{"formula": "amorphous Ga2O3 (a-Ga2O3)", "case": "Ga atom (bonded to 5 O at 1.84 to 2.25 Å), quenched sample no. 5, free of defects", "xc": "r2SCAN with semicore states", "remark": "such values missed their lab check; a learned potential made the glass", "quadrupole coupling C_Q of ⁷¹Ga [MHz]": -23.6}